Compound & Case & Functional & Remark & Result \\
\hline
a-InGaZnO$_{4}$ & O atom (bonded to 1 In, 1 Ga and 2 Zn; to 1 In, 1 Ga and 1 Zn without the defect; 3.62 Å from the defect) at an O vacancy (charge 0; the missing O was bonded to 1 In, 1 Ga and 1 Zn; nearest metals In at 1.8 Å, Zn at 1.9 Å, Ga at 2.3 Å, In at 2.9 Å and In at 3.5 Å) & r2SCAN & such values missed their lab check; a learned potential made the glass & C_Q (e²qQ/h) of ¹⁷O -2.36 MHz; asymmetry parameter η of the electric field gradient tensor 0.44 \\
amorphous SiO$_{2}$ with 4.1 OH/nm² & band of the bend of OH bonded to Si (one mode per cell) at the reacting site after the step O-H* + O-Hf(NEtMe)3* → (O)2Hf(NEtMe)2* + HNEtMe (earlier: Hf(NEtMe)4 binds at O-H and loses NEtMe as HNEtMe), 1.5 nm² cell & r²SCAN+rVV10 & not checked against measurements; one small patch, and a learned potential made the glass; the product may have lower forms & infrared intensity I$_{⊥}$ (per cell, field perpendicular to the surface plane) 3.9 km/mol \\